Computed values

r²SCAN predicts that ZrPd2Zn3 (P6/mmm) has a Zr 4d orbital occupancy per atom of 3.1, an occupied Zr 4d band centre relative to EF of -1.93 eV, a Pd 4d orbital occupancy per atom of 9.4, an occupied Pd 4d band centre relative to EF of -3.51 eV, a Zn 3d orbital occupancy per atom of 10 and an occupied Zn 3d band centre relative to EF of -7.45 eV.
r²SCAN+rVV10 gives SrAgCrTe3 (No. 11) a Te 5p orbital occupancy per atom of 4.8 and a Te 5p-band center vs. VBM (occupied states) of -2.95 eV.
r²SCAN predicts that MnNi14Ga (No. 38) has a Ga 4p orbital occupancy per atom of 2.8 and an occupied Ga 4p band centre relative to EF of -4.50 eV.
r²SCAN gives Nd(S2O7)(HSO4) (No. 14) an O 2p orbital occupancy per atom of 4.8 and an O 2p-band center vs. VBM (occupied states) of -2.90 eV.
r²SCAN predicts that SrAuZn2Si (Imm2) has an Au 5d orbital occupancy per atom of 9.7, an occupied Au 5d band centre relative to EF of -5.05 eV, a Zn 3d orbital occupancy per atom of 10, an occupied Zn 3d band centre relative to EF of -7.50 eV, a Si 3p orbital occupancy per atom of 3.9 and an occupied Si 3p band centre relative to EF of -2.85 eV.
r²SCAN gives Y6Pt5Au (No. 65) an Y 4d orbital occupancy per atom of 2.1, an occupied Y 4d band centre relative to EF of -3.01 eV, a Pt 5d orbital occupancy per atom of 9.0, an occupied Pt 5d band centre relative to EF of -3.48 eV, an Au 5d orbital occupancy per atom of 9.6 and an occupied Au 5d band centre relative to EF of -5.28 eV.
r²SCAN+rVV10 gives C12H10ClN3O4 (No. 2) a C 2p orbital occupancy per atom of 2.7, a C 2p-band center vs. VBM (occupied states) of -5.10 eV, a H 1s orbital occupancy per atom of 0.6, a H 1s-band center vs. VBM (occupied states) of -6.19 eV, an O 2p orbital occupancy per atom of 4.6 and an O 2p-band center vs. VBM (occupied states) of -3.56 eV.
r²SCAN predicts that Ag5Al4 (No. 2) has an Ag 4d orbital occupancy per atom of 9.8, an occupied Ag 4d band centre relative to EF of -5.76 eV, an Al 3p orbital occupancy per atom of 2.4 and an occupied Al 3p band centre relative to EF of -4.23 eV.